Calculated properties

We ran optB88-vdW on a (100)-oriented tetragonal Ga$_{2}$Ta$_{3}$ surface [P4/mbm, no. 127] (6.8 Å film) and found that its workfunction is 4.2 eV.